compound; space group; system; functional; remark; result
PbSiSb2; R3m; at 1 GPa; SCAN; -; mean Fermi velocity ⟨vF⟩ 9.160 10⁵ m/s
CuInS2; R-3m; -; r²SCAN; -; mean Fermi velocity ⟨vF⟩ 3.345 10⁵ m/s
rhombohedral IrAl3 intermetallic; R-3m, rhombohedral; -; r²SCAN; doubtful; mean Fermi velocity ⟨vF⟩ 6.729 10⁵ m/s
hcp nickel; P63/mmc, hexagonal; -; rSCAN; doubtful; mean Fermi velocity ⟨vF⟩ 2.422 10⁵ m/s
hexagonal LiIr intermetallic; P-6m2, hexagonal; -; GGA-PBEsol; doubtful; mean Fermi velocity ⟨vF⟩ 5.000 10⁵ m/s
B2 CuPd; -; biaxial ε∥ = -2%, (001) plane; revPBE; -; "mean Fermi velocity ⟨vF⟩ 3.669 10⁵ m/s; strain-induced change in total energy 2.906 meV atom⁻¹"
MnCoPtPd; Pmmm; on the lattice of MnCoPtNi; GGA-PBEsol; -; "mean Fermi velocity ⟨vF⟩ 2.805 10⁵ m/s; maximum spin magnetic moment on a single atom 2.834 μB"
L10 NiCu; -; +1% [110] uniaxial strain; LDA; -; "mean Fermi velocity ⟨vF⟩ 2.932 10⁵ m/s; strain-induced change in total energy 0.348 meV atom⁻¹; uniaxial stress (tension positive) 1.194 GPa"
hexagonal PbSnBi2 intermetallic; P-6m2, hexagonal; -; LDA; -; mean Fermi velocity ⟨vF⟩ 7.172 10⁵ m/s
Mg3Hg; Pm-3m; -; GGA-PBE; doubtful; mean Fermi velocity ⟨vF⟩ 10.05 10⁵ m/s
CsCl-type VMn; -; [001], [110] shear strain component = +3.6%; WC; -; "mean Fermi velocity ⟨vF⟩ 4.942 10⁵ m/s; strain-induced change in total energy 4.718 meV atom⁻¹; τ 3.555 GPa"
trigonal WCrN2 (tungsten chromium nitride); P3m1, trigonal; at the lattice parameters of WMoN2; GGA-PBE; doubtful; mean Fermi velocity ⟨vF⟩ 3.110 10⁵ m/s
trigonal TiS2 (titanium disulfide); P-3m1, trigonal; +0.75% [11-20] uniaxial strain; LDA; -; "mean Fermi velocity ⟨vF⟩ 3.500 10⁵ m/s; strain-induced change in total energy 0.466 meV atom⁻¹; uniaxial stress (tension positive) 1.160 GPa"
hcp cobalt; P63/mmc, hexagonal; -; PW91; doubtful; mean Fermi velocity ⟨vF⟩ 3.340 10⁵ m/s
MgGePSb; R3m; -; r²SCAN; doubtful; mean Fermi velocity ⟨vF⟩ 3.469 10⁵ m/s
TiNb; Pm-3m; -; WC; doubtful; mean Fermi velocity ⟨vF⟩ 3.920 10⁵ m/s
cubic GdCu intermetallic; Pm-3m, cubic; -; r²SCAN; -; "mean Fermi velocity ⟨vF⟩ 4.862 10⁵ m/s; maximum spin magnetic moment on a single atom 6.855 μB"
tetragonal PdFeGaAl intermetallic; P4mm, tetragonal; -; GGA-PBEsol; -; mean Fermi velocity ⟨vF⟩ 5.270 10⁵ m/s
B2 HfPt; -; -; GGA-PBEsol; doubtful; mean Fermi velocity ⟨vF⟩ 6.483 10⁵ m/s
CsCl-type MgPd; -; -; GGA-PBE; doubtful; mean Fermi velocity ⟨vF⟩ 6.233 10⁵ m/s
tetragonal InGaP2 (indium gallium phosphide); P4/mmm, tetragonal; -; r²SCAN; doubtful; mean Fermi velocity ⟨vF⟩ 10.16 10⁵ m/s
AuSn3; I4/mmm; -; r²SCAN; doubtful; mean Fermi velocity ⟨vF⟩ 10.71 10⁵ m/s
trigonal ZrWN2 (zirconium tungsten nitride); P3m1, trigonal; at the lattice parameters of TiWN2; GGA-PBE; doubtful; mean Fermi velocity ⟨vF⟩ 2.638 10⁵ m/s
L12 lanthanum tristannide; -; -; LDA; -; mean Fermi velocity ⟨vF⟩ 6.091 10⁵ m/s